First-principles data

Compound, Case, Method, Remark, Result
Ru(Me-amd)(CO)2 adsorbed on Al/Ru-terminated RuAl(110), "Me-amd: N,N'-dimethylacetamidinate", optB88-vdW//rev-vdW-DF2, the same calculation in rev-vdW-DF2 missed its lab check, "reaction energy of formation from solid ruthenium and the gases CH₄, NH₃, H₂O and H₂ 5.15 eV"
La on Si's site near the interface of SiO2 on the polar faces of 4H-SiC, "3.0 Å into the amorphous SiO2 from interface 2, the C face, (000-1), of 4H-SiC against SiO2, at a site bonded to 1 C + 3 O, Fermi level at the VBM of 4H-SiC, against double hcp La and Si", HISS, one site in one model; includes a wider rearrangement of the stack; a hybrid's energy for a metal is a doubtful reference; not checked against measurements, E_f (q = -1) 4.04 eV
CHC(C)CH(O)CC adsorbed on Ir(100), -, r2SCAN+rVV10//rev-vdW-DF2, the same calculation in rev-vdW-DF2 missed its lab check, "energy of formation from CH₄(g), H₂O(g) and H₂(g) 8.77 eV"
interstitial O near the interface of SiO2 on the polar faces of Al0.25Ga0.75N, "5.1 Å into the Al0.25Ga0.75N from interface 2, the N face, (000-1), of Al0.25Ga0.75N against SiO2, bonded to 2 Al + 2 Ga at charge +2, bonded to 3 Al at charge -2, Fermi level at the VBM of Al0.25Ga0.75N, against O2 molecules", DFT-HSE06, one site in one model; not converged with the cell's size; not checked against measurements, E_f (q = -2) 6.23 eV
"V_O defect in amorphous In-Al-Zn oxide, In/Al/Zn = 3/1/2", "mean over sites, Fermi level at the conduction band minimum, against ½O2", DFT-HSE06, a learned potential made the glass; not checked against measurements, E_f (q = +2) 2.99 eV
Y on Al's site near the interface of amorphous Al2O3 on amorphous InGa3Zn2O8, "0.2 Å into the amorphous InGa3Zn2O8 from interface 1, at a site bonded to 5 O, Fermi level at the VBM of amorphous InGa3Zn2O8, against hcp Y and fcc Al", HISS, one site in one model; a hybrid's energy for a metal is a doubtful reference; not checked against measurements, E_f (q = 0) 0.17 eV
SiH₃SiHSiH₃ on the Si-terminated tetragonal MoSi₂(112) surface at an initial F coverage of 14.5 atoms/nm², 1.24 nm² cell, optB88-vdW//rev-vdW-DF2, "the same calculation in rev-vdW-DF2 missed its lab check on clean surfaces; the surface itself rearranges; the layer rearranges into a higher form than its reference, and a lower one may exist; the layer has a lower arrangement that the search missed; may include a further rebuilding of the surface", formation energy relative to SiH₄(g) and H₂(g) 0.14 eV; ΔE_ads relative to the clean surface (positive = weaker adsorption) 1.26 eV
N replacing O near the interface of an amorphous HfO₂ layer on amorphous InGaZn₄O₇, "6.5 Å into the amorphous InGaZn4O7 from interface 2, at a site bonded to 1 Ga + 1 In + 2 Zn, Fermi level at the VBM of amorphous InGaZn4O7, against N2 molecules and O2 molecules", DFT-HSE06, one site in one model; includes a wider rearrangement of the stack; not converged with the cell's size; not checked against measurements, E_f (q = +2) 1.06 eV; E_f (q = +1) 3.14 eV
interstitial Si near the interface of SiO2 on Si(001) (model 3), "5.4 Å into the Si from interface 1, bonded to 4 Si at charge +2, bonded to 4 Si at charge -1, Fermi level at the VBM of Si, against Si", DFT-HSE06, one site in one model; its depth differs with its charge; not checked against measurements, E_f (q = +2) 2.94 eV; E_f (q = +1) 3.53 eV
Cl on O's site in amorphous InGaZnO4 of low density (4.75 g/cm³), "at an O site originally bonded to Zn at 2.06 Å, In at 2.07 Å, In at 2.09 Å, Fermi level at the conduction band minimum, against ½Cl2 and ½O2", HISS, a learned potential made the glass; not checked against measurements; one site in one model; includes a lasting rearrangement of the glass, E_f (q = +1) 1.47 eV
SiH₂I adsorbed at Ni/Si-terminated NiSi(111) with 0.6 nm⁻² of pre-adsorbed iPr-dad, "1.54 nm² cell, iPr-dad: 1,4-diisopropyl-1,4-diazabutadiene", RPBE//rev-vdW-DF2, the same calculation in rev-vdW-DF2 missed its lab check on clean surfaces, "energy of formation from SiH₄(g), HI(g) and H₂(g) -1.16 eV"
Mo(CH2CHCH2)3(CH2CHCH) adsorbed on Mo(110) precovered with 9.1 O per nm², 1.75 nm² cell, rev-vdW-DF2, this method missed its lab check on clean surfaces, "E_form (ref. Mo(s), CH₄(g), H₂(g)) 10.57 eV; ΔE_ads relative to the clean surface (positive = weaker adsorption) 3.27 eV"
SiHI2 adsorbed on Si-terminated NbSi2(10-12) precovered with 13.7 Si per nm², 1.53 nm² cell, rev-vdW-DF2, this method missed its lab check on clean surfaces; the layer has a lower arrangement that the search missed, "energy of formation from HI(g), SiH₄(g) and H₂(g) -2.50 eV"
AlH* on Al-terminated Ni₂Al₃(101̄1), -, r2SCAN+rVV10//rev-vdW-DF2, the same calculation in rev-vdW-DF2 missed its lab check, "E_form (ref. Al(s), H₂(g)) -0.29 eV"
O interstitial in an amorphous In-Zn mixed oxide (In:Zn = 5:1 by moles of metal), "at a site where it rests at charge 0 as a peroxide ion, with O bonded to In at 2.31 Å, In at 2.36 Å, In at 2.42 Å, and O bonded to Zn at 2.06 Å, In at 2.20 Å, In at 2.39 Å, Fermi level at the conduction band minimum, against ½O2", HSE06 (relaxed in HSE06), "a learned potential made the glass; not checked against measurements, and a related check on crystals missed; one site in one model", E_f (q = -2) -0.25 eV
CH₃C(CH₃)NCCH₂ adsorbed on Al/Cu-terminated η2-CuAl(001) (axes b < c < a), -, r2SCAN+rVV10//rev-vdW-DF2, the same calculation in rev-vdW-DF2 missed its lab check, "energy of formation from CH₄(g), NH₃(g) and H₂(g) 5.11 eV"
Al(N(CH3)2)Cp adsorbed on Al/Cu-terminated θ-CuAl2(101), -, r2SCAN+rVV10//rev-vdW-DF2, the same calculation in rev-vdW-DF2 missed its lab check, "formation energy referenced to solid Al and gas-phase CH₄, NH₃ and H₂ 6.52 eV"
interstitial H in amorphous In-Ti oxide (In:Ti = 5:1), "mean over sites, Fermi level at the conduction band minimum, against ½H2", HSE06 (relaxed in HSE06), "a learned potential made the glass; not checked against measurements; single trapped electrons weren't searched, and may be lower in hybrids", E_f (q = +1) -0.70 eV; E_form at charge -1 (only hydride sites included at charge -1) 1.07 eV
Rh(C₂H₄)₂ on Al/Rh-terminated RhAl(110) in the presence of preadsorbed Al(CH₃) (4.0 × 10¹⁴ cm⁻²), 1.01 nm² cell, r2SCAN+rVV10//rev-vdW-DF2, the same calculation in rev-vdW-DF2 missed its lab check on clean surfaces; an adsorbed state may be short-lived, "E_form (ref. Rh(s), CH₄(g), H₂(g)) 3.44 eV; ΔE_ads relative to the clean surface (positive = weaker adsorption) 0.00 eV"
V_Si near the interface of SiO₂ on a strain-relaxed Si₀.₇₅Ge₀.₂₅(001) substrate, "7.9 Å into the Si0.75Ge0.25 from interface 1, at a site bonded to 1 Ge + 3 Si, Fermi level at the VBM of Si0.75Ge0.25, against Si", DFT-r2SCAN, one site in one model; the defect moves or rebonds away from this site; not checked against measurements, E_f (q = -1) 4.00 eV
W(110) with adsorbed W(CH₃)Br₄, -, r2SCAN+rVV10//rev-vdW-DF2, "the same calculation in rev-vdW-DF2 missed its lab check; some starts fell apart, so it may be short-lived", "formation energy referenced to solid W and gas-phase HBr, CH₄ and H₂ -5.86 eV"
interstitial H near the interface of ZrO₂/SiO₂ on Si(001), "6.5 Å into the Si from interface 1, the upper (001) face of Si against SiO2, bonded to 2 Si at charge +1, bonded to 1 Si at charge -1, Fermi level at the VBM of Si, against H2 molecules", DFT-HSE06, one site in one model; its depth differs with its charge; not checked against measurements, E_f (q = -1) 2.41 eV
Cl interstitial in an amorphous Ga-Zn mixed oxide (Ga:Zn = 5:1 by moles of metal), "mean over sites, Fermi level at the conduction band minimum, against ½Cl2", DFT-r2SCAN, a learned potential made the glass; not checked against measurements, E_f (q = -1) -1.22 eV
N replacing O near the interface of an amorphous SiO₂ layer on amorphous InGaZnO₄, "1.3 Å into the amorphous InGaZnO4 from interface 1, at a site bonded to 1 Ga + 2 In, Fermi level at the VBM of amorphous InGaZnO4, against N2 molecules and O2 molecules", HISS, one site in one model; includes a wider rearrangement of the stack; a lower state of another sort isn't counted; not converged with the cell's size; an unsure charge correction; not checked against measurements, E_f (q = +5) -7.50 eV
Cl interstitial in an amorphous Ga-Zn mixed oxide (Ga:Zn = 1:1 by moles of metal), "at a site where it rests at charge -1 as a chloride ion, with Cl bonded to Zn at 2.34 Å, Zn at 2.34 Å, Fermi level at the conduction band minimum, against ½Cl2", HISS, a learned potential made the glass; not checked against measurements; one site in one model, E_f (q = -1) -1.71 eV
oxygen interstitial near the heterointerface of an amorphous Al₂O₃ film on amorphous In₃GaZn₂O₈, "2.7 Å into the amorphous In3GaZn2O8 from interface 1, bonded to 1 In + 1 O + 1 Zn at charge +1, bonded to 2 Ga + 1 In at charge -2, Fermi level at the VBM of amorphous In3GaZn2O8, against O2 molecules", DFT-r2SCAN, one site in one model; not checked against measurements, E_f (q = -1) 1.90 eV
"O interstitial (O_i) near the interface, o-HfO₂(100) on a-SiO₂", "0.1 Å into the orthorhombic HfO2 from interface 1, bonded to 4 Hf at charge +1, bonded to 3 Hf at charge -2, Fermi level at the VBM of orthorhombic HfO2, against O2 molecules", DFT-HSE06, one site in one model; the defect moves or rebonds away from this site; not checked against measurements, E_f (q = +1) -0.54 eV; E_f (q = 0) 1.11 eV
Ni(CH2CHCH2)Cp adsorbed on Ni-terminated δ-Ni2Si(100) (axes b < a < c) precovered with 7.6 H per nm², 1.05 nm² cell, RPBE//rev-vdW-DF2, the same calculation in rev-vdW-DF2 missed its lab check on clean surfaces, energy of formation relative to gaseous CpNi(C3H5) 0.27 eV
atomic H adsorbed on Al-terminated Al3Ti(110) precovered with 3.6 CH3CH(CH3)O per nm², 1.4 nm² cell, rev-vdW-DF2, this method missed its lab check on clean surfaces, H₂(g)-referenced formation energy -0.35 eV; ΔE_ads relative to the clean surface (positive = weaker adsorption) -0.20 eV
In on Al's site near the interface of amorphous Al2O3 on amorphous InGaZnO4, "1.4 Å into the amorphous Al2O3 from interface 2, at a site bonded to 4 O, Fermi level at the VBM of amorphous InGaZnO4, against tetragonal In and fcc Al", HISS, one site in one model; a hybrid's energy for a metal is a doubtful reference; not checked against measurements, E_f (q = 0) 4.59 eV
interstitial H near the interface of Hf0.5Zr0.5O2/SiO2 on Si(001), "2.3 Å into the amorphous Hf0.5Zr0.5O2 from interface 2, the first interface of SiO2 with Hf0.5Zr0.5O2, bonded to 1 O at charge +1, bonded to 2 Hf at charge -1, Fermi level at the VBM of Si, against H2 molecules", DFT-r2SCAN, one site in one model; includes a wider rearrangement of the stack; not converged with the cell's size; not checked against measurements, E_f (q = +1) -0.69 eV
"oxygen vacancy in amorphous mixed In–Al oxide, metal ratio In:Al = 2:1", "mean over sites, Fermi level at the conduction band minimum, against ½O2", DD-PBE0, a learned potential made the glass; not checked against measurements, E_f (q = +2) 4.02 eV